First-principles data

compound, symmetry, system, functional, remark, result
tetragonal Ta₂FeOsAl₂(001) surface, P4/mmm, -, r2SCAN meta-GGA, -, surface energy σ 2.11 J m⁻²
orthorhombic LiMg₂InTe₄, Pmn2₁, -, r2SCAN+rVV10, -, calculated density 4.26 g/cm3; signed distance to the hull of all other phases (positive above) 5 meV/atom; cohesive energy 3.12 eV atom⁻¹
cubic Zn₄Be₁₂Se₁₅, I4̄3m, -, HSE06 hybrid DFT, -, computed minimum direct band gap 3.20 eV; computed band-gap energy (incl. SOC) 3.12 eV
Ca2Ti5O9, P-1, (12-3) surface, r2SCAN+U, -, cation-site CO adsorption energy -2.64 eV
Ag2O, Fd-3m, (311) surface, r2SCAN meta-GGA, perhaps lowered by a distortion, surface energy σ 0.20 J m⁻²
triclinic LiCa₂ICl₄, P1̄, -, r2SCAN+rVV10, -, E_f -2.41 eV atom⁻¹
orthorhombic zinc antimonite, Pnma, -, r2SCAN+rVV10, -, calculated density 5.81 g/cm3; signed distance to the hull of all other phases (positive above) 41 meV/atom; cohesive energy 4.11 eV atom⁻¹
LuRhO₃ perovskite, -, -, r2SCAN meta-GGA, -, B0 211 GPa
triclinic CuMo₂O₇, P1̄, -, r2SCAN+U, -, shear modulus 25 GPa; elastic modulus 65 GPa
SrIrO4, C2/c, -, r2SCAN meta-GGA, -, magnetic moment 0.00 μ_B/atom
Ta2Se, P4/nmm, (001) surface, r2SCAN+D4, -, work function Φ 3.71 eV
orthorhombic silver antimony disulfide, Pnma, -, "r2SCAN+D4, with faces that a learned potential relaxed and DFT didn't", -, "E_f (5 nm NP, from slabs relaxed by MLIP, not DFT) -0.179 eV atom⁻¹"